{"formula": "cubic HfPdCuIn", "sg": "F4̄3m", "xc": "PBEsol", "N(E) within ~0.2 eV of E_F [states/eV per atom]": 0.384, "mean Fermi velocity ⟨v_F⟩ [10⁵ m/s]": 5.168, "isotropic shear modulus μ (Hill approximation) [GPa]": 42.76, "Hill Young's modulus E_H [GPa]": 117.2, "C11 [GPa]": 173.0, "C12 [GPa]": 140.1}
{"formula": "triclinic Y₃Rh₄In₇", "sg": "P1̄", "case": "V_Rh[0] (9-fold site), relative to the pure elements, supercell of 28 atoms", "xc": "optB88-vdW", "remark": "doubtful: it includes the strain energy of another functional's geometry", "energy of formation [eV]": 0.62}
{"formula": "tetragonal CdZn₂Se₃", "sg": "I4̄m2", "case": "Al_Cd, substitution level 1/5", "xc": "TM", "remark": "doubtful: it includes the strain energy of another functional's geometry", "substitution energy E_sub [eV]": 0.70}
{"formula": "trigonal Hf₆CoP₂", "sg": "P31m", "case": "Nb_Hf (14-fold site), substitution level 1/18", "xc": "PET-OMAD-S (machine-learned potential)", "substitution energy E_sub [eV]": 0.09}
{"formula": "hexagonal Sb₂Te", "sg": "P3̄m1", "xc": "r2SCAN", "N(E) within ~0.4 eV of E_F [states/eV per atom]": 0.156}
{"formula": "orthorhombic CsHg₂GaTe₄", "sg": "I222", "case": "(001) facet, thickness t = 18.9 Å", "xc": "r2SCAN", "γ_surf [J/m^2]": 0.12}
{"formula": "monoclinic In₃Ga₂Te₅", "sg": "C2/m", "case": "In_Te[0] (site 1 of 3), relative to the pure elements, supercell of 30 atoms", "xc": "r2SCAN+D3(BJ)-ATM", "energy of formation [eV]": 0.66}
{"formula": "orthorhombic La₃Ti₄O₁₂", "sg": "Amm2", "case": "V_La[0] (site 3 of 3), supercell of 38 atoms", "xc": "HISS", "N(E) within ~0.4 eV of E_F [states/eV per atom]": 0.346}